First-principles data

## Pt2CoW [I4/mmm, no. 139], no spin
r2SCAN meta-GGA results
electronic density of states near the Fermi level (within about 0.4 eV): 1.086 states/eV per atom

## CrMo2O8 [P-3m1]
r2SCAN+rVV10 results
electronic density of states near the Fermi level (within about 0.4 eV): 0.298 states/eV per atom
degree of spin polarisation around E_F: 99.65 %
highest spin moment of any atom: 2.022 Bohr magnetons

## Mn14CrCo [P4/mmm]
r2SCAN meta-GGA results
electronic density of states near the Fermi level (within about 0.4 eV): 1.331 states/eV per atom

## Ti5Co6Ir [Cmmm, no. 65]
r2SCAN meta-GGA results
electronic density of states near the Fermi level (within about 0.4 eV): 0.832 states/eV per atom